Simulation summary

Ba2NBr (R-3m) was studied in r2SCAN, on the structure from r2SCAN+rVV10, of the electrons alone, at long wavelengths, where its index of refraction computed with r²SCAN equals 2.232 and its r2SCAN birefringence equals 0.108. Within r2SCAN, on the structure from r2SCAN+rVV10, of the electrons alone, LiAl(CN2)2 (C2/c) is found to have an index of refraction computed with r²SCAN of 1.866 and a r2SCAN birefringence of 0.546. Within r2SCAN, on the structure from r2SCAN, of the electrons alone, at long wavelengths, YRhTe (F-43m) is found to have an index of refraction computed with r²SCAN of 3.869 and a r2SCAN birefringence of 0.000. RbIn5S8 (C2/m) was studied in r2SCAN, on the structure from r2SCANh, of the electrons alone, at long wavelengths, where its index of refraction computed with r²SCAN equals 2.479 and its r2SCAN birefringence equals 0.097. Within r2SCAN, on the structure from r2SCAN, of the electrons alone, at long wavelengths, anticotunnite sodium sulfide is found to have an index of refraction computed with r²SCAN of 1.879 and a r2SCAN birefringence of 0.010. LaBiS3 (Pnma) was studied in r2SCAN, on the structure from HSE06+D3, of the electrons alone, at long wavelengths, where its index of refraction computed with r²SCAN equals 3.112 and its r2SCAN birefringence equals 0.137. Ba(OH)2·H2O (Pm) was studied in r2SCAN, on the structure from r2SCAN+rVV10, of the electrons alone, where its index of refraction computed with r²SCAN equals 1.664 and its r2SCAN birefringence equals 0.082. Within r2SCAN, on the structure from r2SCAN, of the electrons alone, at long wavelengths, SrLuCuSe3 (Cmcm) is found to have an index of refraction computed with r²SCAN of 2.598 and a r2SCAN birefringence of 0.175. Within r2SCAN, on the structure from rev-vdW-DF2, of the electrons alone, Tl2GeBr4Cl2 (Imm2) is found to have an index of refraction computed with r²SCAN of 2.156 and a r2SCAN birefringence of 0.022. Within r2SCAN, on the structure from r2SCAN, of the electrons alone, BaBe3O4 (P-62c) is found to have an index of refraction computed with r²SCAN of 1.784 and a r2SCAN birefringence of 0.022. LuCu5S4 (C2/c) was studied in r2SCAN, on the structure from r2SCAN, of the electrons alone, where its index of refraction computed with r²SCAN equals 3.039 and its r2SCAN birefringence equals 0.240. CsAg2PS4 (C2) was studied in r2SCAN, on the structure from r2SCAN+rVV10, of the electrons alone, where its index of refraction computed with r²SCAN equals 2.238 and its r2SCAN birefringence equals 0.266. Mg3Hf2Nb2S8 (Cm) was studied in r2SCAN, on the structure from r2SCAN, of the electrons alone, where its index of refraction computed with r²SCAN equals 3.503 and its r2SCAN birefringence equals 1.111. SrCaNCl (R-3m) was studied in r2SCAN, on the structure from r2SCAN+rVV10, of the electrons alone, at long wavelengths, where its index of refraction computed with r²SCAN equals 2.083 and its r2SCAN birefringence equals 0.087. Hg3IBr5 (Cc) was studied in r2SCAN, on the structure from r2SCAN+rVV10, of the electrons alone, where its index of refraction computed with r²SCAN equals 2.078 and its r2SCAN birefringence equals 0.269. radium azide (Ra(N3)2) (C2/m) was studied in r2SCAN, on the structure from r2SCAN, of the electrons alone, where its index of refraction computed with r²SCAN equals 1.662 and its r2SCAN birefringence equals 0.466. BeAl2S4 (Fd-3m) was studied in r2SCAN, on the structure from r2SCAN+rVV10, of the electrons alone, at long wavelengths, where its index of refraction computed with r²SCAN equals 2.385 and its r2SCAN birefringence equals 0.000.